First-principles data

According to WC, B2 LuAu (Pm-3m) (+3% biaxial strain in the (001) plane) has a mean Fermi velocity of 7.023 10⁵ m/s and a mean in-plane stress, positive in tension of 4.035 GPa.